Calculated properties

gas-phase reaction TiCpBr3 → TiCpBr2 + Br by r²SCAN-D4//PBE0-D3(BJ) → BDE at 298 K 309.2 kJ/mol
free-standing (110) slab of polar orthorhombic (Pca21) HfO2 with 16 cation layers, without surface passivation, polar axis along [001] by one-shot HSE06 on r²SCAN+rVV10 orbitals and geometries (remark: not checked against measurements; the k-mesh can miss a band edge) → EA (bulk band edge, mean of both faces) 0.72 eV
gaseous PtO⁺, quartet, cation of: platinum monoxide by PBE0-D3(BJ)//ωB97X-D3(BJ) (remark: the doublet is spin-contaminated, so the true gap may differ much) → electronic spin-state splitting E_doublet − E_quartet 0.25 eV
indium gallium zinc oxide (P2/m, no. 10), Zn vacancy complexed with a Zn vacancy, ordered cations, ground-state configuration in each charge state by DD-r²SCAN (remark: the pair may not be bound; the supercell may bias an open shell's anisotropy; not checked against measurements) → minimum eigenvalue of the elastic dipole tensor P(q = -3), electron chemical potential at the VBM (positive for a defect that expands the host) -9.0 eV, elastic dipole P_mid (intermediate eigenvalue, positive for outward expansion of the crystal), charge -3, E_F = VBM 3.2 eV, largest principal elastic dipole component, q = -3, Fermi level referenced to and set at the VBM (positive sign for lattice dilation) 7.0 eV
oxygen interstitial (O_i) in amorphous In-Ga oxide with In:Ga = 1:1, site forming a peroxide in charge state 0, one O bonded to Ga (1.91 Å) and In (2.34 Å), the other to two In (2.13 and 2.28 Å), Fermi level at the CBM, relative to ½O2 by DD-PBE0 (remark: a learned potential made the glass; not checked against measurements, and a related check on crystals missed; one site in one model; includes a lasting rearrangement of the glass) → formation energy in charge state 0 1.00 eV, formation energy in charge state -2 -2.23 eV
pristine Rh(111), N atom (bonded to N, and to 2 Rh of the surface) of intact adsorbed N2O, adsorbate coverage of 1.01 per nm² by PBEsol ΔSCF on r²SCAN+rVV10 geometries (remark: at best metastable, as a reacted form is lower) → N 1s core-level binding energy (CLBE, Fermi-level reference, aligned to one measured peak) 397.68 eV
(2×1) Ge(100) with one hydrogen atom chemisorbed on each atom of the surface dimers, etch step (*Ge)2(*GeH)GeH + H2O(g) + H2O(g) → (*Ge)2GeH(OH) + *GeH2 + H2O(g) (H2O breaking the Ge-Ge dimer bond, with a second H2O as the proton's relay), cell area 1.28 nm² by HSE06-D3(BJ)//r²SCAN+rVV10 with a ωB97M-V cluster correction (remark: not checked against measurements) → pre-reaction coadsorption energy of the two molecules (negative values indicate binding) -0.54 eV, net energy change from isolated reactants to isolated products 0.03 eV, adsorbed product complex energy with respect to the isolated reactants -0.32 eV, desorption energy E_des of the volatile product 0.35 eV
isolated Cu adatom on one pseudomorphic Cu layer grown on Mo(110) by r²SCAN+rVV10 (remark: this method missed its lab check on metal adatoms; it's partly embedded in the top layer; the added element's arrangement is assumed) → E_ad, free-atom reference (negative for exothermic adsorption) -3.546 eV
bare α-Al2O3(0001), surface O atom (bonded to 3 Al, and to O of the adsorbate; 0.2 Å below the adsorbate-free surface's top heavy atom) beside adsorbed atomic O, coverage 0.73 per nm² by r²SCAN ΔSCF on r²SCAN+rVV10 geometries (remark: less sure, as electrons probably drifted into a level that the hole pulls down) → O 1s core ionization energy (relative to the vacuum level of the surface with no adsorbate, calibrated using one experimental peak) 537.76 eV, oxygen 1s core-electron binding energy shift (ΔCEBE) from the same level in the substrate 2.42 eV, O 1s XPS shift due to final-state effects, measured from the substrate's own peak 0.12 eV
an isolated pair of neutral Ca and Pb atoms, lowest electronic state found, spin-unrestricted by scalar-relativistic r²SCAN → difference between the numbers of majority- and minority-spin electrons at 2.2 Å 2
an isolated pair of neutral Ru and Bi atoms, lowest electronic state found, classical scattering by the repulsive part of the potential, Bi striking Ru at rest, by laboratory energy by scalar-relativistic r²SCAN (remark: not checked against measurements) → nuclear stopping cross-section ε_n at an incident energy of 307 eV 780 eV Å², nuclear stopping cross-section ε_n at an incident energy of 920 eV 1520 eV Å², nuclear stopping cross-section ε_n at an incident energy of 3068 eV 2900 eV Å², nuclear stopping cross-section ε_n at an incident energy of 9203 eV 4880 eV Å²
H-passivated Si(100)-2×1 (one H on every dimer atom) after H-to-F exchange at an areal density of 0.8 nm⁻², recoil ejection of F from the surface, 6.766 eV F recoil perpendicular to and away from the surface, outermost site, 1 F–Si surface bond, cell area 1.18 nm², 0 K, one run by r²SCAN molecular dynamics → potential energy gained by the system at time 6.78 fs 1.53 eV, potential energy gained by the system at time 14.87 fs 3.15 eV, potential energy gained by the system at time 23.87 fs 4.23 eV, potential energy gained by the system at time 35.87 fs 5.06 eV, potential energy gained by the system at time 49.37 fs 5.51 eV, potential energy gained by the system at time 65.87 fs 5.60 eV
HfO2 (polar orthorhombic, No. 29) doped with Sc on 6.25% of cation sites and F on 3.12% of anion sites, fully relaxed Hf30Sc2O62F2 supercell, one special quasi-random structure by r²SCAN+rVV10 (remark: not checked against measurements) → cell length a 5.229 angstrom, b-axis lattice constant 5.018 angstrom, lattice constant c 5.049 angstrom
180° wall between polar domains on the (11-20) plane of wurtzite CdS, armchair IDB, -3% biaxial strain in the c-plane by HSE06 on r²SCAN+rVV10 geometries (remark: not checked against measurements) → E_DW 133.6 mJ/m², barrier to domain-wall propagation by one step, whole wall moving together 125.4 mJ/m²
Dy-doped monoclinic ZrO2 (P21/c) with Dy on 12.5% of cation sites and charge-compensating vacancies on 3.12% of O sites, fully relaxed Zr28Dy4O62 supercell, one special quasi-random structure by r²SCAN+rVV10 (remark: not checked against measurements) → B_VRH 179 GPa, shear modulus (Voigt–Reuss–Hill average) 84 GPa
zirconium monocarbide (Fm-3m, no. 225), vacancy-assisted Ru migration, Zr sublattice, paired with V_Zr, rich limits at the elemental references or the onset of spontaneous vacancy formation, other compounds not considered by RPBE on r²SCAN geometries (remark: the same calculation in r2SCAN missed its lab check; a lower resting form isn't counted; a lower path may be missing; diffusion in real samples may be far faster) → E_a for diffusion, equilibrium c_v, Zr-rich 8.94 eV, E_a for diffusion, equilibrium c_v, C-rich 8.07 eV
amorphous SiO2 bearing 4.1 Si-CH3 per nm², with adsorbed XeF2, undissociated, 0.69 molecules/nm² by ωB97M-V//r²SCAN+rVV10 (remark: not checked against measurements; one small patch, and a learned potential made the glass; at best metastable, as a reacted form is lower in r2SCAN+rVV10) → adsorption energy (negative if bound) -0.53 eV
amorphous In-Ga-Zn-O (In:Ga:Zn = 1:1:2), O atom (neighbours Ga at 1.83 Å (which has 3 O), Ga at 1.86 Å (4 O), Zn at 2.05 Å (4 O); 2.79 Å from the defect) at an O vacancy (charge +1; the missing O was bonded to 1 Ga and 3 Zn; nearest metals Ga at 1.8 Å, Zn at 2.1 Å, Zn at 2.2 Å, Zn at 2.2 Å and In at 2.9 Å) by HSE06 on r²SCAN geometries (remark: a learned potential made the glass; it may ionize in a larger cell; this form is never the stable one in HSE06) → s contribution to the local spin moment in the PAW sphere 0.007 electrons, p-electron spin moment of the atom within its PAW sphere 0.053 electrons
gas-phase addition MoO2(acac)2 + SiH4 → MoH(O)(SiH3O)(acac)2, acac: acetylacetonate by PW6B95-D3(BJ)//ωB97X-D3(BJ) (remark: not checked against measurements) → Δ_rH(298 K) -15.9 kJ/mol
niobium metal (Im-3m, no. 229), Ta on Nb's site at the 1/2⟨111⟩ screw dislocation, b = 1/2⟨111⟩, line direction ⟨111⟩, defect spacing of 8.5 Å along the line by PBEsol → shortest interatomic distance to Ta in the bulk crystal 2.84 angstrom, Löwdin charge of Ta in the bulk 0.08 e
gas-phase dissociation tBuNHNH2⁺ → NHtBu⁺ (rearranged) + NH2, parent molecule: tert-butylhydrazine by ωB97M-V//ωB97X-D3(BJ) (remark: not checked against measurements) → dissociation energy (T = 0 K) 0.45 eV
C vacancy with 4 N in place of 4 Si beside it near the interface of SiO2 on the polar faces of 4H-SiC, 3.8 Å into the 4H-SiC from its (0001) silicon-face interface with SiO2 (interface 1) by HSE06 (remark: one site in one model) → total spin magnetic moment (q = -1) 1 Bohr magnetons, Hirshfeld spin population of the most spin-polarized atom, C, charge state -1 0.52 Bohr magnetons
dissociation of SiHCH3* into SiCH3* and H* on the Si-terminated TiSi(210) surface (lattice parameters b < c < a) by optB88-vdW//rev-vdW-DF2 (remark: the same calculation in rev-vdW-DF2 missed its lab check) → activation energy from the adsorbed reactant 0.64 eV
V_N–F complex near the Si(001)/Si3N4 interface, located in Si, interface 1 at a distance of 0.1 Å by HSE06 (remark: one site in one model; not checked against measurements) → fluorine binding energy (positive when bound, relative to the free atom) for a charge-conserving reaction at q = +1 5.42 eV, fluorine binding energy (positive when bound, relative to the free atom) for a charge-conserving reaction at q = 0 5.68 eV, energy required to remove F as a free atom with E_F at the top of the Si valence band 5.46 eV, E_b vs. free F atom (E_F at Si midgap, positive if bound) 5.68 eV, F detachment energy to a free atom (electron chemical potential at the Si conduction band bottom, positive if bound) 5.36 eV